First-principles data

ZnRb2Te2 in Ibam / r2SCAN / energy cost of the most favourable interchange of two atoms of different species: 2.34 eV
Ac2PtTe in P63/mmc, neutral Te vacancy, Te-rich / r2SCAN+rVV10 / defect formation energy: 3.86 eV